Calculated properties

Crystal & Case & Method & Remark & Mo 3d5/2 XPS peak position on a Fermi-referenced binding-energy scale calibrated with one measured line [eV] & Mo 3d5/2 binding energy shift relative to the substrate peak [eV] \\
\hline
clean Mo(110) & surface Mo atom (bonded to 10 Mo, and to W of the adsorbate; level with the adsorbate-free surface's top heavy atom) beside the adsorbed product of the step WF5* → WF4* + F* (earlier: WF6 dissociates at its bond to F), coverage 0.89 per nm² & PBEsol ΔSCF on r2SCAN+rVV10 geometries & its lab check passed, but had no case like this; the product may have lower forms & 227.57 & -0.32 \\